LAK on r²SCAN geometries predicts that an O atom (bonded to 2 In and 2 Ga; 3.24 Å from the defect) at an O vacancy (charge +2; the missing O was bonded to 3 In; nearest metals In at 2.2 Å, In at 2.3 Å, In at 2.4 Å, Zn at 2.8 Å and Ga at 3.4 Å) in InGaZnO₄ quenched into the amorphous state at 3 K ps⁻¹ (remark: such values missed their lab check; a learned potential made the glass; includes a lasting rearrangement of the glass) has a nuclear quadrupole coupling constant C_Q of ¹⁷O of -1.86 MHz.
DD-r²SCAN gives Cd_Si in α-quartz silica [P3₂21] (spin state with total moment 1 μB for defect charge -1 and 0 μB for defect charge -2) (remark: such values missed their lab check) a classical (Franck-Condon) emission energy for radiative electron capture at charge -1 of 3.72 eV, a vertical absorption energy for exciting an electron from the defect at charge -2 to the conduction band of 7.07 eV, a vertical emission energy for radiative hole capture at charge state -2 of 3.51 eV and an E_abs for hole photoemission to the valence band from q = -1 (vertical) of 6.86 eV.